{"formula": "amorphous GeS2", "case": "one Xe atom, at one cell's bottleneck, centred 2.1 Å from the nearest atom of the undisturbed glass, closest contact Xe to S 3.35 Å", "xc": "rev-vdW-DF2 on r2SCAN+rVV10 geometries", "remark": "not checked against measurements; a learned potential made the glass; bonds of the glass change; the top is approximate, as no saddle converged", "ETS − E_gas for permeation (TS: highest point of the easiest path through the glass, gas: free-gas reference state) [eV]": 0.88, "overall diffusion barrier along the optimal minimum-energy path (MEP) through the glass, referenced to the lowest-energy site [eV]": 1.03}
{"formula": "Sc2O3 in the amorphous state", "case": "one Kr atom, at one cell's bottleneck, in a ring of 5 Sc and 5 O atoms, centred 1.29 Å from the nearest atom of the undisturbed glass, closest contact Kr to O 2.54 Å", "xc": "r2SCAN+rVV10", "remark": "not checked against measurements; a learned potential made the glass; bonds of the glass change; a lower path may be missing", "ETS − E_gas for permeation (TS: highest point of the easiest path through the glass, gas: free-gas reference state) [eV]": 5.86, "overall diffusion barrier along the optimal minimum-energy path (MEP) through the glass, referenced to the lowest-energy site [eV]": 3.02, "ΔZPE (permeation barrier) [eV]": 0.02}
{"formula": "MgSiO3 in the amorphous state", "case": "one Kr atom, at one cell's bottleneck, in a ring of 2 Mg, 3 Si and 5 O atoms, centred 1.69 Å from the nearest atom of the undisturbed glass, closest contact Kr to O 2.57 Å", "xc": "PBE0-D3(BJ) on r2SCAN+rVV10 geometries", "remark": "not checked against measurements; a learned potential made the glass; bonds of the glass change; counted from a lower form of the glass", "ETS − E_gas for permeation (TS: highest point of the easiest path through the glass, gas: free-gas reference state) [eV]": 4.05, "overall diffusion barrier along the optimal minimum-energy path (MEP) through the glass, referenced to the lowest-energy site [eV]": 4.05}
{"formula": "Hf2Si2O5N2 in the amorphous state", "case": "one N2 molecule, at one cell's bottleneck, in a ring of 4 Hf, 2 Si, 1 N and 5 O atoms, centred 1.08 Å from the nearest atom of the undisturbed glass, closest contact N to O 2.35 Å", "xc": "rev-vdW-DF2 on r2SCAN+rVV10 geometries", "remark": "not checked against measurements; a learned potential made the glass; bonds of the glass change; for the intact gas, which may also react with the glass; the barrier is only a lower bound for its path", "ETS − E_gas for permeation (TS: highest point of the easiest path through the glass, gas: free-gas reference state) [eV]": 3.76, "overall diffusion barrier along the optimal minimum-energy path (MEP) through the glass, referenced to the lowest-energy site [eV]": 4.24}
{"formula": "amorphous La2Si2O7", "case": "one N2 molecule", "xc": "rev-vdW-DF2 on r2SCAN+rVV10 geometries", "remark": "not checked against measurements; a learned potential made the glass; in some cells a lower path may be missing, or what the saddle joins is unconfirmed, or the top is approximate, as no saddle converged, or the barrier is only a lower bound for its path, or one of the path's saddles is unconfirmed, so the barrier may be too low", "median permeation barrier over 5 cells (highest point on the lowest-barrier path through the glass, relative to the free gas) [eV]": 2.33}
{"formula": "HfAl2O5 in the amorphous state", "case": "one Kr atom, at one cell's bottleneck, in a ring of 4 Al, 2 Hf and 6 O atoms, centred 1.14 Å from the nearest atom of the undisturbed glass, closest contact Kr to O 2.47 Å", "xc": "r2SCAN+rVV10", "remark": "not checked against measurements; a learned potential made the glass; bonds of the glass change; one of the path's saddles is unconfirmed, so the barrier may be too low; a lower path may be missing", "ETS − E_gas for permeation (TS: highest point of the easiest path through the glass, gas: free-gas reference state) [eV]": 6.91, "overall diffusion barrier along the optimal minimum-energy path (MEP) through the glass, referenced to the lowest-energy site [eV]": 4.16, "ΔZPE (permeation barrier) [eV]": 0.03}